{"formula": "monoclinic InSbSe", "sg": "Pm, #6", "case": "free-standing 2D crystal, 1L", "xc": "HSE06+D3", "remark": "doubtful", "electron affinity [eV]": 3.59}
{"formula": "cubic HfFeIrGa", "sg": "F-43m, #216", "case": "(110) surface, slab thickness = 4.3 Å", "xc": "HSE06", "computed band gap [eV]": 0.00}